## K4Pb2Bi3Sb (Cm, no. 8)
optB86b-vdW results
remark: doubtful: it includes the strain energy of another functional's geometry
formation energy: -0.20 eV/atom